We ran r2SCAN meta-GGA on Nb_Ti (next to 1 Pd and 13 Ti) in Ti4Pd (I4/mmm, no. 139) (1 in 20) and found that its density of states within about 0.4 eV of the Fermi energy is 1.123 states/eV per atom.